First-principles data

crystal; space group; theory; formation energy [eV/atom]
Li11CuZr4Nb4Te8O48; P1; r²SCANh; -2.1